Task: estimate the r2SCAN on HSE06 geometries result for interstitial H next to interstitial N in 4H-SiC [P63mc] (4H polytype, charge +1, spin 1/2, about Cs symmetry, nucleus: C with 4 Si at 1.84 to 1.91 Å, 2.7 Å from the atom with the most spin, mean of 2 alike).
Answer: ∫(ρ↑ − ρ↓) dV over the atom's Voronoi cell 0.029 electrons

Task: estimate the PBEsol on HSE06 geometries result for the C-H pair (C_Si–H_i) in Si-I (charge 0, spin 1/2, about C3v symmetry, nucleus: Si with 4 Si at 2.35 to 2.37 Å, 3.86 Å from the atom with the most spin, mean of 6 alike).
Answer: ∫(ρ↑ − ρ↓) dV over the atom's Voronoi cell 0.007 electrons

Q: What does r2SCAN on HSE06 geometries give for a vacancy of O in monoclinic HfO2 [P21/c] (charge -1, spin 1/2, on the O site with 4 Hf at a mean 2.20 Å, about C1 symmetry, nucleus: Hf with 6 O at 2.08 to 2.26 Å, with the most spin)?
A: The ∫(ρ↑ − ρ↓) dV over the atom's Voronoi cell is 0.237 electrons.

Task: estimate the PBEsol on HSE06 geometries result for B on Si's site next to Sn on Si's site in α-quartz SiO2 [P3221] (charge 0, spin 1/2, about C1 symmetry, nucleus: Sn with 4 O at 1.90 to 1.97 Å, part of the defect, 1.97 Å from the atom with the most spin).
Answer: ∫(ρ↑ − ρ↓) dV over the atom's Voronoi cell 0.000 electrons

Task: estimate the r2SCAN on HSE06 geometries result for Zr substituting for Si (Zr_Si) in beta-Si3N4 [P63/m] (charge -1, spin 1/2, about Cs symmetry, nucleus: Si with 4 N at 1.67 to 1.74 Å, 3.25 Å from the atom with the most spin).
Answer: ∫(ρ↑ − ρ↓) dV over the atom's Voronoi cell 0.004 electrons

Q: What does r2SCAN on HSE06 geometries give for a native Ge interstitial (Ge_i) in zincblende SiGe [F-43m] (an ordered alloy, charge +1, spin 1/2, about Cs symmetry, nucleus: Si with 4 Ge at 2.40 to 2.41 Å, 4.58 Å from the atom with the most spin, mean of 2 alike) (remark: this charge is never the stable one)?
A: The ∫(ρ↑ − ρ↓) dV over the atom's Voronoi cell is 0.029 electrons.

Q: What does r2SCAN on HSE06 geometries give for the O-vacancy pair (O_N–Va_N) in w-AlN (charge -1, spin 1/2, about Cs symmetry, nucleus: Al with 4 N at 1.88 to 1.91 Å, 3.44 Å from the atom with the most spin, mean of 2 alike)?
A: The ∫(ρ↑ − ρ↓) dV over the atom's Voronoi cell is 0.006 electrons.